Simulation summary

Crystal & Symmetry & Theory & Result \\
\hline
Cd2ZnSe2Te & I-4m2 & AM05 & hole mass (harmonic mean over directions) 0.176 m_e; shear modulus (Hill average) 14.82 GPa; Young's modulus (Hill average) 40.49 GPa; elastic constant C11 79.39 GPa; elastic constant C12 29.66 GPa \\
K2NiF4-type calcium orthogermanate & I4/mmm, no. 139 & TASK & hole mass (harmonic mean over directions) 1.362 m_e; median energy of the optical transitions 11.54 eV \\